Task: estimate the PBEsol result for the band of the O-C stretch of CH3 bonded to O (mixed with the Si-O stretch of O bonded to C and Si; the higher in wavenumber of 2 such; one mode per cell) at the reacting site after the step O-H* + SiPh(OMe)3 → O-SiPh(OMe)2* + MeOH on amorphous SiO2 with 4.1 OH per nm² (1.5 nm² cell) (remark: such values missed their lab check in r2SCAN+rVV10; one small patch, and a learned potential made the glass; the product may have lower forms).
Answer: harmonic vibrational wavenumber ν̃ 1101 cm-1